* low-density amorphous structure of InGaZnO4 at 5.53 grams per cubic centimetre, In atom (bonded to 5 O; to 6 O without the defect; 2.67 Å from the defect) at an O vacancy (charge +2; the missing O was bonded to 2 In, 1 Ga and 1 Zn; nearest metals Ga at 2.0 Å, Zn at 2.0 Å, In at 2.2 Å, In at 2.7 Å and In at 2.8 Å): DFT (r2SCAN) (remark: such values missed their lab check, which had only other elements; a learned potential made the glass) nuclear quadrupole interaction constant C_Q(¹¹⁵In) 142 MHz, asymmetry η_Q of the quadrupole coupling tensor 0.31
* amorphous indium gallium zinc oxide with an atomic ratio of In:Ga:Zn = 10:1:1, In atom (bonded to 6 O at 2.11 to 2.62 Å), defect-free quenched configuration #3: LAK on r2SCAN geometries (remark: such values missed their lab check, which had only other elements; a learned potential made the glass; the sign means little, as η is near 1) nuclear quadrupole interaction constant C_Q(¹¹⁵In) -118 MHz
* amorphous indium gallium zinc oxide with an atomic ratio of In:Ga:Zn = 3:1:1, In atom (bonded to 4 O; 3.79 Å from the defect) at interstitial H (charge +1; as a hydroxyl; nearest metals In at 2.6 Å, In at 2.6 Å, In at 3.0 Å, Ga at 3.2 Å and In at 3.8 Å): LAK on r2SCAN geometries (remark: such values missed their lab check, which had only other elements; a learned potential made the glass) nuclear quadrupole interaction constant C_Q(¹¹⁵In) 198 MHz
* amorphous In2O3, In atom (bonded to 5 O at 2.04 to 2.22 Å), defect-free quenched configuration #2: r2SCAN with semicore states (remark: such values missed their lab check, which had only other elements; a learned potential made the glass) nuclear quadrupole interaction constant C_Q(¹¹⁵In) -204 MHz